First-principles data

Nb4Ir4Ga5 (P-43m, cubic); DFT-r2SCAN; magnetic moment: 0.00 μB/atom
Ta3Ni3BP2 (P-62m, hexagonal); DFT-r2SCAN; magnetic moment: 0.00 μB/atom